Relaxed structures from a DFT study of an ordered monolayer of the alkyne C10H18 (R-C≡CH → RCC* + ½ H2, R = octyl) on bare RuAl(110)

They can include metastable forms, forms that only their symmetry keeps from distorting, and reference structures, such as a clean host or a free molecule. Many lattices were held, and may come from another functional. Learned potentials proposed many of the starting structures, and made any amorphous part.

A slab (12 Al, 20 C, 34 H and 12 Ru atoms), relaxed in rev-vdW-DF2 with the first 12 atoms held:
78
Lattice="-5.9535 4.2098 0 -2.9768 -4.2098 0 0 0 36" pbc="T T F"
Ru -2.977 -2.105 1
Al -7.442 0 1
Al -4.465 0 1
Al -1.488 0 1
Ru -5.954 2.105 1
Ru -2.977 2.105 1
Al -4.465 -2.105 3.105
Al -1.488 -2.105 3.105
Ru -5.954 0 3.105
Ru -2.977 0 3.105
Ru 0 0 3.105
Al -4.465 2.105 3.105
Ru -5.96 -2.096 5.23
Al -7.464 -0.001 5.192
Al -4.469 -0.01 5.19
Al -1.461 0.027 5.159
Ru -2.947 -2.067 5.258
Ru -5.967 2.065 5.257
Al -4.46 -2.224 7.277
Al -4.476 2.069 7.276
Al -1.434 -2.013 7.429
Ru -8.845 -0.025 7.353
Ru -2.962 -0.004 7.382
Ru -5.9 -0.112 7.557
C -7.509 0.735 8.73
C -4.417 -0.415 8.815
C -7.51 -0.616 8.975
C -3.23 -0.435 9.393
H -5.345 2.129 10.321
H -3.585 2.231 10.335
C -4.502 2.847 10.291
H -1.739 -1.319 10.601
C -2.513 -0.53 10.678
H -1.946 0.414 10.822
C -7.535 -0.445 11.517
H -8.461 0.16 11.478
H -6.692 0.272 11.476
H -3.911 -1.774 11.766
C -3.426 -0.785 11.883
H -4.241 -0.037 11.886
H -5.319 2.209 12.813
C -4.508 2.966 12.819
H -3.559 2.394 12.859
H -1.856 -1.486 13.203
C -2.661 -0.724 13.202
H -2.15 0.259 13.275
H -8.562 0.175 14.049
C -7.611 -0.392 14.082
H -6.802 0.365 14.101
H -4.029 -1.911 14.392
C -3.546 -0.914 14.433
H -4.37 -0.174 14.406
H -5.38 2.218 15.33
H -3.625 2.432 15.404
C -4.583 2.988 15.366
C -2.782 -0.769 15.749
H -1.967 -1.518 15.786
H -2.286 0.223 15.771
C -7.719 -0.396 16.642
H -8.681 0.153 16.608
H -6.926 0.378 16.679
H -4.48 -0.161 16.942
H -4.163 -1.902 16.973
C -3.666 -0.911 16.986
H -5.468 2.192 17.87
C -4.683 2.973 17.917
H -3.717 2.434 17.953
C -2.9 -0.748 18.299
H -2.377 0.228 18.291
H -2.108 -1.518 18.356
C -7.837 -0.408 19.189
H -8.815 0.101 19.195
H -7.058 0.368 19.266
C -3.799 -0.836 19.532
H -4.564 -0.043 19.519
H -4.327 -1.805 19.57
H -4.8 3.178 20.094
H -3.224 -0.733 20.465

A slab (12 Al, 20 C, 34 H and 12 Ru atoms), relaxed in rev-vdW-DF2 with the first 12 atoms held:
78
Lattice="8.9303 0 0 0 4.2098 0 0 0 36" pbc="T T F"
Al 1.488 0 1
Al 4.465 0 1
Al 7.442 0 1
Ru 0 2.105 1
Ru 2.977 2.105 1
Ru 5.954 2.105 1
Ru 0 0 3.105
Ru 2.977 0 3.105
Ru 5.954 0 3.105
Al 1.488 2.105 3.105
Al 4.465 2.105 3.105
Al 7.442 2.105 3.105
Al 1.482 0.005 5.145
Ru 2.972 2.105 5.248
Ru 8.914 2.112 5.212
Al 4.482 4.206 5.201
Al 7.436 4.209 5.209
Ru 5.973 2.1 5.273
Al 1.433 2.067 7.305
Al 4.489 2.075 7.263
Ru 8.916 4.169 7.338
Al 7.448 2.119 7.362
Ru 2.924 4.199 7.384
Ru 5.861 4.201 7.65
C 7.865 0.519 8.83
C 4.34 3.738 8.833
C 6.764 0.993 9.371
C 3.126 3.817 9.378
H 1.383 0.07 10.479
H 5.429 2.172 10.521
C 2.331 3.729 10.625
C 6.243 1.438 10.68
H 2.026 2.673 10.789
H 5.767 0.564 11.166
H 7.746 2.929 11.173
H 3.528 1.04 11.573
C 7.302 2.023 11.627
H 8.127 1.293 11.745
C 3.103 0.055 11.837
H 3.968 3.603 12.033
H 5.86 3.068 12.848
H 1.426 0.888 12.925
C 6.683 2.34 12.988
C 2.281 0.208 13.115
H 6.204 1.424 13.387
H 1.843 3.446 13.413
H 8.127 3.813 13.663
H 3.624 1.704 13.908
C 7.644 2.89 14.04
H 8.462 2.162 14.211
C 3.143 0.766 14.25
H 3.974 0.059 14.448
H 6.116 3.909 15.177
H 1.575 1.754 15.369
C 6.932 3.182 15.362
C 2.399 1.037 15.556
H 6.435 2.257 15.717
H 1.917 0.105 15.911
H 8.332 0.44 16.122
H 3.807 2.512 16.285
C 7.836 3.723 16.469
C 3.314 1.588 16.65
H 8.65 2.997 16.667
H 4.132 0.864 16.835
H 6.274 0.524 17.561
H 1.783 2.61 17.779
C 7.08 4.005 17.768
C 2.596 1.884 17.966
H 6.574 3.08 18.102
H 2.103 0.962 18.327
H 8.472 1.263 18.584
H 4.02 3.357 18.716
C 7.973 0.328 18.887
C 3.528 2.428 19.048
H 8.761 3.811 19.148
H 4.323 1.702 19.289
H 7.396 0.537 19.802
H 2.985 2.65 19.98

A slab (12 Al, 20 C, 34 H and 12 Ru atoms), relaxed in rev-vdW-DF2 with the first 12 atoms held:
78
Lattice="-5.9535 4.2098 0 -2.9768 -4.2098 0 0 0 36" pbc="T T F"
Ru -2.977 -2.105 1
Al -7.442 0 1
Al -4.465 0 1
Al -1.488 0 1
Ru -5.954 2.105 1
Ru -2.977 2.105 1
Al -4.465 -2.105 3.105
Al -1.488 -2.105 3.105
Ru -5.954 0 3.105
Ru -2.977 0 3.105
Ru 0 0 3.105
Al -4.465 2.105 3.105
Ru -5.954 -2.099 5.234
Ru -2.974 -2.109 5.239
Al -7.461 -0.003 5.195
Al -4.447 -0.011 5.191
Al -1.487 -0.002 5.206
Ru -5.958 2.088 5.227
Al -4.498 2.126 7.241
Al -4.479 -2.145 7.286
Al -1.451 -1.976 7.263
Ru -2.941 -4.142 7.513
Ru -5.952 -0.021 7.546
Ru -3.008 0.031 7.489
C -4.537 0.144 8.841
C -7.348 0.223 8.838
C -3.428 0.403 9.505
C -8.418 0.664 9.477
H -3.656 -2.209 10.642
C -2.684 -2.723 10.69
H -5.655 -2.272 10.725
H -1.911 -1.924 10.682
C -3.064 0.903 10.845
H -2.222 0.316 11.257
H -5.03 1.582 11.444
C -4.237 0.916 11.835
H -4.682 -0.097 11.888
C -2.572 -3.483 12.023
H -0.299 -0.129 12.025
H -7.512 0.295 12.123
H -3.836 -2.02 12.974
C -2.883 -2.542 13.187
H -2.11 -1.748 13.227
C -3.802 1.363 13.229
H -3.368 2.382 13.169
H -2.985 0.703 13.583
H -5.725 2.055 13.95
H -5.389 0.35 14.296
C -4.925 1.357 14.265
H -0.768 0.19 14.513
C -2.994 -3.205 14.558
H -7.988 0.526 14.831
H -4.342 -1.705 15.326
C -3.402 -2.201 15.638
H -3.97 2.734 15.635
H -2.64 -1.397 15.69
C -4.441 1.731 15.666
H -3.64 1.029 15.971
H -6.34 2.436 16.431
C -5.542 1.726 16.725
H -6.019 0.725 16.752
C -3.594 -2.8 17.03
H -1.381 0.607 16.983
H -2.656 -3.287 17.359
H -4.958 -1.278 17.724
C -4.02 -1.757 18.063
H -3.262 -0.951 18.09
C -5.035 2.082 18.122
H -4.57 3.086 18.092
H -4.228 1.381 18.404
H -6.944 2.759 18.932
C -6.133 2.056 19.184
H -6.577 1.049 19.269
C -4.21 -2.327 19.467
H -2.003 1.092 19.475
H -3.275 -2.771 19.845
H -4.524 -1.549 20.181
H -5.745 2.335 20.176

A slab (8 Al, 10 C, 17 H and 8 Ru atoms), relaxed in rev-vdW-DF2 with the first 8 atoms held:
43
Lattice="5.9535 0 0 0 4.2098 0 0 0 36" pbc="T T F"
Al 1.488 0 1
Al 4.465 0 1
Ru 0 2.105 1
Ru 2.977 2.105 1
Ru 0 0 3.105
Ru 2.977 0 3.105
Al 1.488 2.105 3.105
Al 4.465 2.105 3.105
Ru 5.949 2.1 5.211
Al 1.492 4.203 5.22
Al 4.461 4.197 5.166
Ru 2.98 2.091 5.251
Al 1.459 2.17 7.263
Al 4.499 2.155 7.346
Ru 0.038 0.036 7.415
Ru 3.049 0.061 7.47
C 1.375 0.29 8.767
C 2.547 0.63 9.345
H 4.754 2.246 10.174
C 2.925 1.194 10.666
H 5.012 0.612 10.793
H 2.315 2.109 10.82
C 4.393 1.518 10.927
H 2.559 0.481 11.436
H 0.443 3.192 11.952
C 4.565 2.104 12.329
H 3.927 3.005 12.424
H 0.687 1.572 12.623
C 0.047 2.471 12.696
H 4.174 1.383 13.076
H 1.989 4.185 13.808
C 0.159 3.064 14.101
H 5.466 3.959 14.173
H 2.237 2.546 14.421
C 1.582 3.433 14.515
H 5.7 2.338 14.831
H 3.501 0.938 15.658
C 1.676 3.984 15.94
H 1.004 0.648 16.035
C 3.097 0.169 16.34
H 3.777 3.512 16.297
H 1.288 3.225 16.646
H 3.135 0.576 17.362

A slab (8 Al, 10 C, 17 H and 8 Ru atoms), relaxed in rev-vdW-DF2 with the first 8 atoms held:
43
Lattice="-2.9768 4.2098 0 -2.9768 -4.2098 0 0 0 36" pbc="T T F"
Ru -2.977 -2.105 1
Al -4.465 0 1
Al -1.488 0 1
Ru -2.977 2.105 1
Al -1.488 -2.105 3.105
Ru -2.977 0 3.105
Ru 0 0 3.105
Al -1.488 2.105 3.105
Ru -2.97 -2.101 5.219
Al -4.473 -0.01 5.238
Al -1.484 0.002 5.154
Ru -2.987 2.092 5.24
Al -4.442 -2.078 7.303
Al -1.507 -2.024 7.345
Ru -2.954 -4.176 7.411
Ru -2.915 0.052 7.417
C -4.603 0.293 8.778
C -3.429 0.59 9.337
H -1.999 1.826 10.28
C -2.859 1.191 10.566
H -1.387 -1.478 10.691
H -2.427 0.387 11.195
H -5.504 0.572 11.343
C -3.878 2.008 11.374
C -4.932 1.16 12.086
H -3.325 2.603 12.123
H -3.533 -1.579 12.281
H -4.416 0.428 12.737
C -2.915 -2.218 12.941
H -1.44 0.46 13.197
H -2.329 -1.528 13.577
C -0.849 1.147 13.832
H -2.384 2.653 14.075
H -3.2 -3.708 14.479
C -1.801 1.96 14.71
H -3.317 0.43 14.817
H -4.194 -1.614 15.403
C -2.767 1.088 15.514
H -1.413 -1.68 15.7
H -2.186 0.419 16.176
C -3.766 1.891 16.345
H -4.442 1.232 16.915
H -3.251 2.548 17.066

A slab (8 Al, 10 C, 17 H and 8 Ru atoms), relaxed in rev-vdW-DF2 with the first 8 atoms held:
43
Lattice="-2.9768 4.2098 0 -2.9768 -4.2098 0 0 0 36" pbc="T T F"
Ru -2.977 -2.105 1
Al -4.465 0 1
Al -1.488 0 1
Ru -2.977 2.105 1
Al -1.488 -2.105 3.105
Ru -2.977 0 3.105
Ru 0 0 3.105
Al -1.488 2.105 3.105
Al -4.466 -0.018 5.149
Ru -2.958 -2.11 5.234
Al -1.487 0.003 5.224
Ru -2.996 2.1 5.233
Al -4.464 -2.092 7.268
Ru -5.908 0.027 7.384
Ru -3.021 0.036 7.378
Al -4.47 2.054 7.412
C -1.499 -0.703 8.672
C -1.474 0.651 8.857
H -4.28 -1.69 9.949
C -1.483 1.445 10.149
H -3.635 1.537 10.232
H -3.604 -3.117 10.759
C -2.8 1.294 10.916
H -2.938 0.238 11.216
H -2.578 3.239 11.829
H -2.001 -1.575 12.016
C -2.867 2.212 12.136
C -4.257 2.262 12.769
H -2.12 1.898 12.891
H -4.59 1.238 13.028
H -0.945 -0.058 13.765
H -3.411 -0.475 13.852
C -1.337 -1.064 14.015
C -2.738 -0.925 14.607
H -3.152 -1.931 14.819
H -3.628 2.738 14.783
H -4.858 0.541 15.717
H -2.342 0.909 15.677
C -2.776 -0.088 15.885
C -4.186 0.07 16.453
H -2.117 -0.553 16.642
H -4.619 -0.911 16.713
H -4.195 0.692 17.362

A slab (20 Al, 20 C, 34 H and 20 Ru atoms), relaxed in rev-vdW-DF2 with the first 20 atoms held:
94
Lattice="-8.9303 8.4196 0 -2.9768 -4.2098 0 0 0 36" pbc="T T F"
Ru -2.977 -2.105 1
Al -4.465 0 1
Al -1.488 0 1
Ru -8.93 2.105 1
Ru -5.954 2.105 1
Ru -2.977 2.105 1
Al -10.419 4.21 1
Al -7.442 4.21 1
Al -4.465 4.21 1
Ru -8.93 6.315 1
Al -4.465 -2.105 3.105
Al -1.488 -2.105 3.105
Ru -5.954 0 3.105
Ru -2.977 0 3.105
Ru 0 0 3.105
Al -7.442 2.105 3.105
Al -4.465 2.105 3.105
Ru -8.93 4.21 3.105
Ru -5.954 4.21 3.105
Al -7.442 6.315 3.105
Ru -2.966 -2.112 5.208
Al -4.438 -0.001 5.213
Al -1.496 0.012 5.183
Ru -8.943 2.117 5.249
Ru -5.946 2.092 5.202
Ru -2.975 2.134 5.221
Al -10.438 4.203 5.235
Al -7.433 4.208 5.16
Al -4.482 4.224 5.229
Ru -8.941 6.305 5.224
Al -4.419 -2.115 7.307
Ru -2.901 -0.041 7.328
Al -4.497 1.935 7.275
Al -7.413 2.1 7.287
Al -7.482 6.241 7.337
Al -10.41 6.3 7.332
Ru -5.974 -0.064 7.402
Ru -8.889 4.17 7.402
Ru -5.921 4.168 7.419
Ru -8.908 8.389 7.443
C -4.611 3.595 8.733
C -10.519 3.937 8.802
C -3.425 3.198 9.2
H -2.922 0.523 9.401
C -9.314 3.828 9.365
H -4.634 -1.56 10.221
H -5.962 5.572 10.201
C -2.745 2.503 10.32
C -3.023 0.994 10.427
H -7.51 3.544 10.424
C -8.595 3.466 10.605
H -4.072 0.813 10.726
H -2.37 -1.733 10.752
H -1.018 0.387 10.893
C -8.94 2.04 11.076
H -6.02 -1.228 11.274
C -2.021 0.319 11.358
H -8.84 4.197 11.4
H -6.994 6.233 11.478
C -2.331 -1.138 11.687
H -6.929 1.535 11.658
H -5.298 3.635 11.693
H -3.339 -1.204 12.142
C -7.942 1.516 12.107
H -9.262 6.59 12.123
H -1.965 0.896 12.303
H -10.814 4.598 12.362
C -1.307 -1.749 12.644
C -5.274 4.304 12.576
H -4.452 1.705 13.001
H -7.901 2.196 12.98
H -6.29 4.265 13.013
H -6.212 -0.279 13.198
C -10.644 5.306 13.197
H -1.142 -1.055 13.49
C -4.26 3.777 13.592
H -2.691 -3.019 13.711
H -8.64 4.64 13.674
C -4.446 2.3 13.937
H -10.17 2.623 13.913
C -9.624 4.72 14.175
H -3.557 -0.335 14.26
H -2.374 1.914 14.408
H -5.443 2.148 14.393
H -7.29 0.175 14.517
C -10.033 3.355 14.725
C -3.366 1.749 14.87
H -9.476 5.43 15.01
C -3.546 0.265 15.185
H -10.988 3.42 15.273
H -9.277 2.951 15.418
H -4.499 0.082 15.706
H -2.733 -0.118 15.822
H -3.362 2.332 15.809

A slab (20 Al, 20 C, 34 H and 20 Ru atoms), relaxed in rev-vdW-DF2 with the first 20 atoms held:
94
Lattice="-8.9303 8.4196 0 -2.9768 -4.2098 0 0 0 36" pbc="T T F"
Ru -2.977 -2.105 1
Al -4.465 0 1
Al -1.488 0 1
Ru -8.93 2.105 1
Ru -5.954 2.105 1
Ru -2.977 2.105 1
Al -10.419 4.21 1
Al -7.442 4.21 1
Al -4.465 4.21 1
Ru -8.93 6.315 1
Al -4.465 -2.105 3.105
Al -1.488 -2.105 3.105
Ru -5.954 0 3.105
Ru -2.977 0 3.105
Ru 0 0 3.105
Al -7.442 2.105 3.105
Al -4.465 2.105 3.105
Ru -8.93 4.21 3.105
Ru -5.954 4.21 3.105
Al -7.442 6.315 3.105
Ru -2.99 -2.139 5.23
Al -4.459 0.002 5.176
Al -1.527 -0.014 5.224
Ru -8.928 2.083 5.214
Ru -5.957 2.105 5.232
Ru -2.98 2.12 5.238
Al -10.369 4.207 5.184
Al -7.462 4.212 5.17
Al -4.468 4.208 5.24
Ru -8.917 6.342 5.208
Al -4.462 -2.029 7.34
Al -7.463 2.129 7.318
Al -4.484 2.068 7.344
Ru -11.873 4.202 7.341
Ru -8.866 4.243 7.31
Al -10.396 6.285 7.27
Ru -5.912 0.009 7.449
Ru -2.912 0.023 7.448
Ru -5.958 4.201 7.427
Al -7.408 6.351 7.351
C -1.529 0.398 8.777
C -4.602 4.018 8.783
C -3.288 -3.716 9.304
C -6.41 -0.203 9.426
H -9.58 4.188 9.581
H -3.836 -0.665 10.228
H -2.117 -2.302 10.304
C -2.428 -3.36 10.451
C -10.095 4.2 10.576
H -4.183 0.981 10.72
C -5.885 -0.345 10.804
H -10.376 3.148 10.772
H -7.404 3.632 10.845
C -4.393 -0.074 10.979
H -3.132 2.83 11.142
H -8.765 5.711 11.337
H -3.005 -3.389 11.393
H -6.479 0.318 11.466
C -9.119 4.702 11.631
H -1.859 -0.736 11.731
C -7.921 3.77 11.815
H -8.291 2.769 12.114
H -5.321 2.93 12.326
C -3.887 -0.397 12.384
H -2.147 0.885 12.357
C -2.382 -0.183 12.534
H -6.454 5.202 12.495
H -4.122 -1.453 12.62
H -9.639 4.827 12.601
C -6.933 4.275 12.865
H -4.43 0.208 13.135
H -8.773 7.359 13.128
C -5.856 3.258 13.239
H -6.343 2.353 13.649
H -2.98 -3.65 13.82
H -7.303 0.453 13.828
H -7.487 4.56 13.781
C -1.818 -0.618 13.887
H -3.261 2.358 13.867
C -9.226 7.921 13.968
H -2.108 -1.67 14.077
C -4.855 3.794 14.263
H -9.631 2.73 14.48
H -2.284 -0.023 14.697
C -3.838 2.75 14.721
H -5.409 4.184 15.137
H -4.34 1.895 15.204
H -9.747 4.346 15.213
C -10.08 3.3 15.311
C -8.629 7.416 15.281
H -6.097 -1.039 15.443
H -8.937 6.366 15.437
H -9.057 7.988 16.125
H -9.664 2.905 16.252

A slab (20 Al, 20 C, 34 H and 20 Ru atoms), relaxed in rev-vdW-DF2 with the first 20 atoms held:
94
Lattice="2.9768 8.4196 0 -5.9535 4.2098 0 0 0 36" pbc="T T F"
Ru -2.977 2.105 1
Ru 0 2.105 1
Al -4.465 4.21 1
Al -1.488 4.21 1
Al 1.488 4.21 1
Ru -2.977 6.315 1
Ru 0 6.315 1
Al -1.488 8.42 1
Al 1.488 8.42 1
Ru -2.977 10.524 1
Ru 0 0 3.105
Al -1.488 2.105 3.105
Ru -2.977 4.21 3.105
Ru 0 4.21 3.105
Al -4.465 6.315 3.105
Al -1.488 6.315 3.105
Al 1.488 6.315 3.105
Ru -2.977 8.42 3.105
Ru 0 8.42 3.105
Al -1.488 10.524 3.105
Al -4.471 4.229 5.14
Ru -0.005 2.125 5.24
Al -1.499 4.217 5.224
Ru -2.971 6.31 5.216
Ru -0.001 6.3 5.213
Al -4.441 8.416 5.217
Al -1.492 8.423 5.195
Al 1.476 8.42 5.226
Ru -0.005 10.524 5.208
Ru -2.979 10.55 5.232
Al -1.548 2.028 7.274
Al 1.465 6.15 7.289
Al -4.438 6.307 7.35
Al -1.479 6.285 7.315
Ru -2.913 8.361 7.341
Al -1.456 10.456 7.296
Ru -0.022 4.131 7.437
Ru -5.869 4.185 7.379
Ru -3.007 4.188 7.4
Ru 0.059 8.336 7.446
C -1.679 3.812 8.741
C 1.436 7.824 8.733
C -3.308 11.645 9.157
C -0.523 3.541 9.351
H -2.9 8.973 9.421
H -1.487 11.065 10.096
C -2.575 10.964 10.261
C -2.94 9.485 10.432
H -1.369 1.285 10.542
H -5.026 6.701 10.475
C -0.045 2.991 10.639
H -2.655 6.77 10.775
H -3.994 9.393 10.753
H -0.995 8.678 10.895
H -2.794 11.487 11.209
C -1.024 2.008 11.304
H 0.171 3.836 11.326
C -1.994 8.741 11.37
H -1.925 2.549 11.648
C -2.512 7.347 11.712
H -5.346 5.059 12.08
H -0.677 6.283 12.171
H -3.516 7.45 12.167
H 1.42 7.892 12.159
H -2.596 4.644 12.31
H -1.866 9.326 12.303
C -0.358 1.249 12.451
C -1.63 6.549 12.669
C 1.794 8.503 13.004
C -2.333 5.288 13.173
H -0.094 1.942 13.272
H 1.673 5.757 13.381
H -1.357 7.182 13.536
H 0.89 8.878 13.518
H -2.365 11.607 13.481
H -3.296 5.579 13.636
H -0.591 4.126 13.715
H -2.676 2.644 13.97
C 2.61 7.618 13.952
C -1.523 4.484 14.189
C 1.933 6.296 14.314
H -4.033 7.709 14.555
H -2.178 9.439 14.682
C -2.305 3.307 14.769
H 0.972 6.493 14.825
H 2.847 8.183 14.874
H -1.205 5.155 15.008
C -3.149 9.601 15.188
H -3.183 3.66 15.335
H -1.688 2.698 15.45
C -3.799 8.25 15.488
H 1.21 4.167 16.042
H -3.139 7.606 16.091
H -2.914 10.122 16.134
